{"formula": "Au2NiGeO4", "sg": "P2/m", "xc": "r2SCAN+U, under hydrostatic pressure", "bulk modulus B under hydrostatic conditions [GPa]": 168}
{"formula": "Ca3LiSbO6", "sg": "R-3c", "xc": "r2SCAN, under hydrostatic pressure", "bulk modulus B under hydrostatic conditions [GPa]": 99}